Computed values

Task: estimate the harmonic transition-state theory on optB88-vdW//rev-vdW-DF2 result for NH₃* + Br* -> NH₂* + HBr* on W (110) (remark: the same calculation in rev-vdW-DF2 missed its lab check on barriers; a lower path, on which other bonds change too, may exist).
Answer: common logarithm of the rate constant of the forward reaction in s⁻¹ per site, at 200 °C and unit coverages -5.7, common logarithm of the rate constant of the forward reaction in s⁻¹ per site, at 300 °C and unit coverages -2.6, common logarithm of the rate constant of the forward reaction in s⁻¹ per site, at 400 °C and unit coverages -0.4 and log10 of the reverse reaction rate per site in s⁻¹ at unit coverages and 300 °C 10.2

Q: What does binary-encounter-Bethe (BEB) theory on Hartree-Fock orbitals with an ωB97M-V threshold give for gaseous ZnCl2(OMe2) (name: dichloro(dimethyl ether)zinc) (remark: this method missed its lab check)?
A: The maximum total EI cross section is 15.7 Å².

Q: What does r²SCAN+rVV10 give for one triplet O2 molecule in Si-rich hydrogenated amorphous silicon nitride (a-SiN:H, 13 at.% H, Si₅₂N₅₆H₁₆ supercell) (static structure, most stable location in one simulation box, center-to-nearest-atom distance in undisturbed glass: 2.36 Å, shortest contact: O···H 2.46 Å) (remark: the glass is a bond-switching model; the search can miss sites where the gas takes an electron or reacts)?
A: The highest harmonic normal-mode frequency of the gas species with the glass network fixed is 1570 cm⁻¹, the 2nd highest harmonic eigenfrequency of the guest with the glass immobilised is 150 cm⁻¹, the rigid-host harmonic frequency ω of guest mode 3 (in descending order of frequency) is 120 cm⁻¹, the rigid-host harmonic frequency ω of guest mode 4 (in descending order of frequency) is 80 cm⁻¹, the rigid-host harmonic frequency ω of guest mode 5 (in descending order of frequency) is 60 cm⁻¹ and the rigid-host harmonic frequency ω of guest mode 6 (in descending order of frequency) is 50 cm⁻¹.

Task: estimate the PBEsol on HSE06 geometries result for the W-F pair (W_Hf–F_O) in ordered Hf₀.₅Zr₀.₅O₂ (Pc, No. 7) (polar orthorhombic phase, Hf and Zr in alternate (001) planes, charge -1, spin 1, on the O site with 2 Hf and 1 Zr at a mean 2.11 Å, about C1 symmetry).
Answer: summed spin population Σρ(F) 0.04 electrons, summed spin population Σρ(Hf) 0.08 electrons, summed spin population Σρ(O) 0.45 electrons, summed spin population Σρ(W) 1.38 electrons and summed spin population Σρ(Zr) 0.05 electrons

Q: What does DD-RSH-CAM give for a Pd interstitial (Pdᵢ) in rhombohedral BaTiO₃ (remark: a lower state may be missing; less sure for a partly filled d or f shell; this method missed its lab check)?
A: The (+2/+4) charge transition level above the VBM is 0.91 eV and the (+2/+4) charge transition level below the CBM is 4.28 eV.

Task: estimate the HSE06 result for the Sb-Pt pair (Sb_Si–Pt_Si) in Si-I (spin-1/2 center with charge 0, near-Cs symmetry).
Answer: summed spin population Σρ(Pt) 0.24 electrons, summed spin population Σρ(Sb) 0.01 electrons and summed spin population Σρ(Si) 0.75 electrons

Q: What does HSE06 give for the Si-F pair (Si_C–F_C) in 4H-SiC (4H polytype, charge 0, spin 1/2, on the quasi-cubic site of C and the quasi-cubic site of C, about C1 symmetry, nucleus: C with 4 Si at 1.86 to 1.91 Å, 4.98 Å from the atom with the most spin)?
A: The ¹³C hyperfine A-tensor eigenvalue closest to zero is 26.8 MHz, the intermediate-magnitude principal value of the ¹³C hyperfine tensor is 26.9 MHz, the largest-magnitude principal component of the carbon-13 HFC tensor is 41.1 MHz and the core-polarization correction to the ¹³C Fermi-contact hyperfine coupling is -4.90 MHz.

Task: estimate the r²SCAN+rVV10 result for the etch step (*O)2SiF2 + HF(g) + NH3(g) → (*O)SiF3 + *OH + NH3(g) (HF breaking the Si-O back bond, with NH3 as the proton's relay; once the site has reacted with 1 HF) on α-SiO₂ (cristobalite) (101) functionalized with 4.9 NH₂ groups per nm² (simulation box with 1.63 nm² in-plane area) (remark: the surface is metastable, as it has a lower form).
Answer: zero-point vibrational energy (ZPVE) correction to the coadsorption energy of the two unreacted molecules 0.15 eV

Task: estimate the r²SCAN ΔSCF on r²SCAN+rVV10 geometries result for a surface Hf atom (bonded to 4 F and 4 O; 2.2 Å below the adsorbate-free surface's top heavy atom) beside intact adsorbed WF6 on F-terminated m-HfO₂(1̄11) (18.3 F nm⁻²) (surface coverage 0.76 nm⁻²) (remark: its lab check passed, but had no case like this; the surface is metastable, as it has a lower form; a bond of the surface opens; less sure for a transition metal in a compound).
Answer: XPS chemical shift of Hf 4f7/2 from the substrate component 1.03 eV, Hf 4f7/2 initial-state shift vs. the substrate line 0.69 eV and Hf 4f7/2 final-state shift vs. the substrate line 0.34 eV

Q: What does HSE06 give for a C dangling bond (backed by three C, a C on a Si site of the top layer) with Sb in place of the C near the interface of SiO2 on the polar faces of 4H-SiC (model 4) (1.1 Å from the SiO₂/4H-SiC(0001) Si-face interface (interface 1), on the 4H-SiC side) (remark: one site in one model; not checked against measurements)?
A: The passivation reaction energy (negative if exothermic) exchanging atoms with rhombohedral Sb and graphite (Fermi level at mid-gap of 4H-SiC) is -1.97 eV.

Task: estimate the finite-field PBEsol result for those unreacted N-H bonds that were held in place (19 per cell) around the step N-H* + Hf(MeCp)2Me(OMe) → N-Hf(MeCp)2(OMe)* + CH4 on β-Si₃N₄(0001) functionalized with NH₂ at 6.0/nm² and NH at 6.0/nm² (computational cell 1.5 nm² in area) (remark: not checked against measurements; each bond is taken as a local mode).
Answer: total IR intensity of their stretching modes before the reaction step (electric field normal to the surface) 220 km/mol

Task: estimate the RPBE on rescaled r²SCAN geometries result for a free-standing 0.8 nm thick (100) film of CuAl2 (I4/mcm) (8 atomic layers, both faces Al-terminated and cut 1.09 Å above the next Al layer, with 3.5 H atoms/nm² adsorbed in an ordered layer on the top face, 300 K, current along [010]) (remark: not checked against measurements).
Answer: width-normalised ballistic conductance for a chemical potential shift of -0.2 eV 7.16 G₀/nm, width-normalised ballistic conductance for a chemical potential shift of -0.1 eV 7.42 G₀/nm, width-normalised ballistic conductance for a chemical potential shift of +0.1 eV 7.08 G₀/nm and width-normalised ballistic conductance for a chemical potential shift of +0.2 eV 7.25 G₀/nm